DFT results

Task: estimate the LDA result for AsS2 (P-3m1, #164) (remark: doubtful: it includes the strain energy of another functional's geometry).
Answer: E − E(P21) 69.49 meV per atom